{"compound": "Cs2Rb3KF6", "space_group": "C2/m", "method": "DFT (r2SCAN)", "energy offset between the first and second valence bands [eV]": 0.00}
{"compound": "CsNaPbF6", "space_group": "P312, no. 149", "method": "DFT (r2SCAN)", "energy offset between the first and second valence bands [eV]": 0.00}